We ran HSE06 on RhCuLaGe₂ [I4̄m2, no. 119] and found that its theoretical band gap is 0.00 eV.
When a (110)-oriented Al₈Cu₃Ag₂ surface [Cmmm, no. 65] (20.5-Å-thick slab) is calculated with optB86b-vdW, the theoretical band gap is 0.00 eV.
We ran HSE06 on Ba2CdAsBi [Cmc21] and found that its theoretical band gap is 0.40 eV.
We ran HISS on NbTi₂C [C2/m, no. 12] and found that its theoretical band gap is 0.00 eV.
We ran HISS on the (010) surface of SnSi8C [Cm] (5.6 Å film) (remark: doubtful: the run may have ended in a false, metastable or unconverged electronic or spin state) and found that its theoretical band gap is 0.00 eV.
When a (100)-oriented Sn₅SSe₄ surface [C2/m, no. 12] (12.1-Å-thick slab) is calculated with HSE12 (remark: doubtful: the cells may differ in a second way, such as a distortion that only some of them made, so their differences needn't come from the stated change), the theoretical band gap is 1.31 eV.
We ran sX-LDA on Al₂CaTe₄ [I422, no. 97] and found that its theoretical band gap is 1.66 eV.
When the (100) surface of Al6PAs5 [C2] (6.0 Å film) is calculated with HSE06, the theoretical band gap is 1.04 eV.
When a (112̄0)-oriented V₂TiC₂ surface [R3̄m, no. 166] (8.8-Å-thick slab) is calculated with HSE03, the theoretical band gap is 0.00 eV.
We ran HISS+SOC on a (110)-oriented chalcopyrite SnCdSb₂ surface (13.8-Å-thick slab) and found that its theoretical band gap is 0.66 eV.
We ran r2SCAN on a (112̄0)-oriented Ta₂LiNaS₄ surface [P3̄m1, no. 164] (8.3-Å-thick slab) and found that its theoretical band gap is 0.27 eV.
When a (010)-oriented SnAuCa₄N₂ surface [Amm2, no. 38] (5.2-Å-thick slab) is calculated with HSEsol, the theoretical band gap is 0.00 eV.
We ran r2SCAN+D3(BJ) on a 2D form of SnTiSe₄ [C2/m, no. 12] (layer number N = 1) and found that its theoretical band gap is 0.00 eV.
We ran HSE06 on Ba₆As₄BiSb [P31m, no. 157] and found that its theoretical band gap is 0.74 eV.
We ran HSE06 on AlNaSe₂ [I4̄2d, no. 122] and found that its theoretical band gap is 3.72 eV.
We ran HSE06 on a (100)-oriented Fe₂SrNAs surface [Cmcm, no. 63] (3.9-Å-thick slab) and found that its theoretical band gap is 0.00 eV.
We ran LDA on LaYLu2O6 [Pmn21] and found that its theoretical band gap is 4.37 eV.
When MoWS₃Se [C2/m, no. 12] is calculated with HSE06+D3(BJ), the theoretical band gap is 1.33 eV.
We ran HSE06 on a (0001)-oriented Pt₆Y₂Si surface [R3̄m, no. 166] (11.5-Å-thick slab) and found that its theoretical band gap is 0.00 eV.
When a (010)-oriented Bi₄In₂Ba₃ surface [C2/m, no. 12] (4.9-Å-thick slab) is calculated with HSE06, the theoretical band gap is 0.26 eV.
When Rh2CoSn [I4/mmm] is calculated with PBEsol+SOC, the theoretical band gap is 0.00 eV.
When a (100)-oriented NiFe₃ surface [Immm, no. 71] (8.6-Å-thick slab) is calculated with PBEsol+DMFT, the theoretical band gap is 0.00 eV.
We ran HSE03 on a (100)-oriented TaBa₂RbO₅ surface [Immm, no. 71] (8.1-Å-thick slab) and found that its theoretical band gap is 3.23 eV.
When Al₃Ir [Pnma, no. 62] is calculated with HSE06, the theoretical band gap is 0.00 eV.
We ran DD-RSH-CAM on ScYC₃N₆ [Cm, no. 8] and found that its theoretical band gap is 4.04 eV.
When a (100)-oriented Ni₅Ge surface [Cmmm, no. 65] (7.1-Å-thick slab) is calculated with HSE06, the theoretical band gap is 0.00 eV.
When a (100)-oriented SnLaMg surface [P4/nmm, no. 129] (13.8-Å-thick slab) is calculated with r2SCAN, the theoretical band gap is 0.00 eV.
We ran HISS on a (110)-oriented SnZrO₄ surface [C2/c, no. 15] (9.2-Å-thick slab) and found that its theoretical band gap is 5.28 eV.
We ran HSE06 on the (101) surface of Ta4CoP [P4/mcc] (7.7 Å film) and found that its theoretical band gap is 0.00 eV.
When a (100)-oriented Ga₃PAs₂ surface [C2, no. 5] (5.9-Å-thick slab) is calculated with GW (G₀W₀@r2SCAN), the theoretical band gap is 1.35 eV.
We ran PBEsol on a film, in (100) orientation, of Ni₃Ru₄ (slab thickness ca. 8 Å, Miller indices {221} referred to the underlying cubic lattice) and found that its theoretical band gap is 0.00 eV.
As measured, bulk AlN (2H, P63mc) has a band gap of 6.2 eV (direct). When the (110) surface of AlN [P42/mnm] (16.8 Å film) is calculated with HSE06, the theoretical band gap is 3.64 eV.